DFT results

According to r2SCAN, trigonal Ag2Se2Yb in P-3m1 has a mean atoms-in-molecules (AIM) charge on Ag of 0.28 e, a mean atoms-in-molecules (AIM) charge on Yb of 1.51 e and a mean atoms-in-molecules (AIM) charge on Se of -1.04 e.

At the r2SCAN level, Rb2ZrF6 in P-3m1 shows a mean atoms-in-molecules (AIM) charge on Rb of 0.92 e, a mean atoms-in-molecules (AIM) charge on Zr of 2.85 e and a mean atoms-in-molecules (AIM) charge on F of -0.78 e.

According to r2SCAN, orthorhombic Cu6Pd5Zn in Immm has a mean atoms-in-molecules (AIM) charge on Pd of -0.32 e, a mean atoms-in-molecules (AIM) charge on Cu of 0.19 e and a mean atoms-in-molecules (AIM) charge on Zn of 0.42 e.

At the r2SCAN+rVV10 level, monoclinic C2H12O4S in P21/c shows a mean atoms-in-molecules (AIM) charge on C of -0.21 e, a mean atoms-in-molecules (AIM) charge on H of 0.36 e, a mean atoms-in-molecules (AIM) charge on O of -1.30 e and a mean atoms-in-molecules (AIM) charge on S of 1.26 e.

According to r2SCAN+rVV10, triclinic C14H16F5N3O in P-1 has a mean atoms-in-molecules (AIM) charge on C of 0.49 e, a mean atoms-in-molecules (AIM) charge on H of 0.04 e, a mean atoms-in-molecules (AIM) charge on O of -0.74 e, a mean atoms-in-molecules (AIM) charge on N of -1.10 e and a mean atoms-in-molecules (AIM) charge on F of -0.67 e.

At the r2SCAN+U level, monoclinic MgO4V2 in C2/c shows a mean atoms-in-molecules (AIM) charge on Mg of 1.75 e, a mean atoms-in-molecules (AIM) charge on V of 1.92 e and a mean atoms-in-molecules (AIM) charge on O of -1.40 e.

According to r2SCAN, cubic IrRhV6 in Pm-3 has a mean atoms-in-molecules (AIM) charge on V of 0.74 e, a mean atoms-in-molecules (AIM) charge on Rh of -2.00 e and a mean atoms-in-molecules (AIM) charge on Ir of -2.44 e.

At the r2SCAN level, monoclinic Ag2CO3 in C2/c shows a mean atoms-in-molecules (AIM) charge on Ag of 0.69 e, a mean atoms-in-molecules (AIM) charge on C of 2.36 e and a mean atoms-in-molecules (AIM) charge on O of -1.25 e.

According to r2SCAN, SmRe4Si2 in P42/mnm has a mean atoms-in-molecules (AIM) charge on Sm of 1.57 e, a mean atoms-in-molecules (AIM) charge on Re of -0.37 e and a mean atoms-in-molecules (AIM) charge on Si of -0.04 e.

At the r2SCAN level, orthorhombic AlPdPt2 in Fmmm shows a mean atoms-in-molecules (AIM) charge on Pt of -0.85 e, a mean atoms-in-molecules (AIM) charge on Pd of -0.44 e and a mean atoms-in-molecules (AIM) charge on Al of 2.15 e.

At the r2SCAN+rVV10 level, monoclinic Ag2PaRb2Te4 in C2/m shows a mean atoms-in-molecules (AIM) charge on Rb of 0.78 e, a mean atoms-in-molecules (AIM) charge on Ag of 0.09 e, a mean atoms-in-molecules (AIM) charge on Pa of 1.92 e and a mean atoms-in-molecules (AIM) charge on Te of -0.92 e.

At the r2SCAN level, tetragonal HfPd15Y4 in P4/mmm shows a mean atoms-in-molecules (AIM) charge on Y of 1.73 e, a mean atoms-in-molecules (AIM) charge on Hf of 1.85 e and a mean atoms-in-molecules (AIM) charge on Pd of -0.58 e.